We ran SevenNet-0 (machine-learned potential) on Hf2TiN2 (C2/m) and found that its max. Γ phonon freq. (computed cell) is 636.5 1/cm. We ran PET-OMat-S (machine-learned potential) on CoNiMn2 intermetallic (P4/mmm) and found that its max. Γ phonon freq. (computed cell) is 284.4 1/cm and its mixing enthalpy with respect to Pm-3m NiMn and Pm-3m CoMn is -1.440 meV/atom. When SiSeS (P21) is calculated with rVV10, the max. Γ phonon freq. (computed cell) is 532.2 1/cm and the mixing enthalpy with respect to P21/c SiS2 and P21/c SiSe2 is 5.880 meV/atom. We ran LDA on β-NaS (P63/mmc) and found that its max. Γ phonon freq. (computed cell) is 440.2 1/cm. We ran r2SCAN on beryllium zinc selenide (BeZnSe2) (R3m) and found that its max. Γ phonon freq. (computed cell) is 510.6 1/cm. When MgZr2O5 (Cmcm) is calculated with HSE06, the max. Γ phonon freq. (computed cell) is 736.5 1/cm. We ran r2SCAN on Fe2CoPt6Ni3 (C2/m) (remark: doubtful: the differences between the cells may be largely numerical noise or rounding) and found that its max. Γ phonon freq. (computed cell) is 245.1 1/cm. When In2SSe2 (Cm) is calculated with PBEsol, the max. Γ phonon freq. (computed cell) is 332.4 1/cm. When LaPbSOCl (Pm) is calculated with HSE06, the max. Γ phonon freq. (computed cell) is 436.7 1/cm. We ran PBEsol on Ca2MnSeO6 (I4/m) (remark: not the ground state) and found that its max. Γ phonon freq. (computed cell) is 636.8 1/cm and its maximum local spin moment is 2.536 μ_B. We ran PBEsol on KIBr (C2/m) and found that its max. Γ phonon freq. (computed cell) is 184.1 1/cm and its mixing enthalpy with respect to C2/m KBr2 and C2/m KI2 is -39.03 meV/atom. When double perovskite Cs2AgTlCl6 is calculated with r2SCAN, the max. Γ phonon freq. (computed cell) is 239.2 1/cm.